We ran DFT-LDA on cubic BaO6SrTiZr [F-43m] (remark: doubtful) and found that its hole mass (harmonic mean over directions) is 1.135 m_e. When Y2HfZrO7 [Imma] is calculated with PW91, the mean electron mass is 0.70 m_e.